Simulation summary

* Al$_{2}$Mo (space group Fmmm): PET-OMAD-S (machine-learned potential) formation energy -0.1 eV atom⁻¹
* ordered W$_{0.75}$Mo$_{0.25}$Se$_{1.5}$Te$_{0.5}$ (space group Pmm2): r²SCAN+rVV10 (remark: doubtful: it includes the strain energy of another functional's geometry) formation energy -0.5 eV atom⁻¹
* Ga$_{5}$AlP$_{3}$As$_{3}$ (space group Cm): PET-OMat-S (machine-learned potential) formation energy -0.4 eV atom⁻¹
* LaYRu$_{4}$Sb$_{4}$ (space group C2/m): DFT-PBE formation energy -0.4 eV atom⁻¹
* ZrGeSiO$_{6}$ (space group P2): DFT (LDA) (remark: doubtful: it includes the strain energy of another functional's geometry) formation energy -2.8 eV atom⁻¹
* RuNiAl$_{2}$ (space group Fm$\bar{3}$m): DFT-PBE formation energy -0.7 eV atom⁻¹
* ordered Sn$_{0.5}$Ge$_{0.5}$O (space group Cm): rev-vdW-DF2 formation energy -1.2 eV atom⁻¹
* GaKO$_{2}$ (space group P6$_{3}$/mmc): DFT-PBEsol formation energy -1.5 eV atom⁻¹
* KNa$_{2}$BN$_{2}$ (space group I4/mmm): DFT (LDA) formation energy -0.7 eV atom⁻¹
* VGe$_{2}$Bi (space group R3m): r²SCAN+rVV10 (remark: doubtful: it includes the strain energy of another functional's geometry) formation energy 0.3 eV atom⁻¹
* lutetium orthotantalate (LuTaO$_{4}$) (space group P2$_{1}$): DFT (LDA) (remark: doubtful: it includes the strain energy of another functional's geometry) formation energy -3.7 eV atom⁻¹
* Au4Ag5Sb3 (space group P3m1): DFT-PBEsol formation energy 0.0 eV atom⁻¹
* ordered Hg$_{0.5}$Zn$_{0.5}$Te (space group Pmn2$_{1}$): rev-vdW-DF2 formation energy -0.1 eV atom⁻¹
* HfZr$_{2}$NbO$_{8}$ (space group Pmm2): DFT-PBE (remark: doubtful: it includes the strain energy of another functional's geometry) formation energy -3.3 eV atom⁻¹
* Ag2ScAlO4 (space group P-3m1): revPBE formation energy -2.0 eV atom⁻¹
* CaPbTi$_{2}$O$_{6}$ (space group Pmm2): SevenNet-0 (machine-learned potential) formation energy -2.8 eV atom⁻¹
* Hf$_{2}$AuCuSi$_{4}$ (space group P$\bar{4}$m2): DFT-PBE (remark: doubtful: it includes the strain energy of another functional's geometry) formation energy -0.4 eV atom⁻¹
* ordered AlSe$_{0.5}$S$_{0.5}$, ultrathin sheet: DFT (LDA) formation energy -0.8 eV atom⁻¹
* Ge$_{2}$BiIn$_{3}$Se$_{8}$ (space group C222): DFT-PBE formation energy -0.3 eV atom⁻¹
* Mg$_{4}$NSbBr$_{2}$ (space group I$\bar{4}$m2): DFT (LDA) formation energy -0.8 eV atom⁻¹
* Cs2ZrWCl6 (space group P-3m1): DFT-r2SCAN (remark: doubtful: it includes the strain energy of another functional's geometry) formation energy -1.6 eV atom⁻¹
* Ba$_{2}$ZrSnO$_{6}$ (space group P4/mmm): DFT (LDA) formation energy -3.1 eV atom⁻¹
* Rb$_{5}$Hg$_{3}$ (space group P3m1): r²SCAN+D4 (remark: doubtful: it includes the strain energy of another functional's geometry) formation energy -0.1 eV atom⁻¹
* macedonite (lead titanium oxide): DFT-r2SCAN formation energy -2.6 eV atom⁻¹; vs experiment: formation enthalpy = -1198.7 kJ/mol (macedonite, 298.15 K)
* Fe$_{3}$Co$_{5}$ (space group Pmm2): DFT-PBEsol (remark: doubtful) formation energy 0.1 eV atom⁻¹
* RuFe$_{3}$Sn$_{4}$ (space group R3): DFT-PBE (remark: doubtful: it includes the strain energy of another functional's geometry) formation energy 0.3 eV atom⁻¹
* ordered NiSe$_{0.25}$Te$_{0.75}$ (space group P$\bar{3}$m1), ordered, space group P$\bar{3}$m1, 50% unlike pairs: AM05 formation energy -0.1 eV atom⁻¹
* ordered NiGe$_{0.25}$Si$_{0.75}$ (space group Pm): LAK (remark: doubtful: it includes the strain energy of another functional's geometry) formation energy -0.3 eV atom⁻¹
* MnFe$_{2}$Co$_{4}$Ni$_{5}$ (space group Pmmm): DFT-PBE (remark: doubtful: it includes the strain energy of another functional's geometry) formation energy 0.0 eV atom⁻¹
* Ba$_{2}$SrO$_{3}$ (space group P$\bar{3}$m1): DFT-PBEsol formation energy -2.8 eV atom⁻¹
* In3Al5Sb8 (space group Cm): DFT-PBEsol formation energy -0.1 eV atom⁻¹
* Cs$_{2}$Zn$_{3}$N$_{2}$Te (space group P6/mmm): DFT (LDA) formation energy -0.3 eV atom⁻¹